Calculated properties

Formula	Case	Functional	Remark	Saddle-point energy measured from the neutral passivated site and a gas-phase HCl molecule at infinite separation [eV]	ΔE of reaction, isolated reactants to isolated products [eV]
carbon dangling bond with three silicon back bonds near the interface between SiO$_2$ and the polar surfaces of 4H-SiC	0.8 Å into the 4H-SiC from interface 2, the C face, (000-1), of 4H-SiC against SiO2, total charge 0, reaction: C-H + HCl → C-Cl + H2	HISS	one path at one site in one model; not checked against measurements	6.97	2.19